Simulation summary

Formula, Space group, Functional, Calculated band-gap energy [eV]
Ba2AgCuS2F2, P-4m2, HSE06, 2.71
AlNSBr3, P21/c, HSE06, 2.66
CrNi5Zn4, P4/mmm, r²SCAN, 0.00
Rb3VBr7, Cm, r2SCAN+U+rVV10, 0.70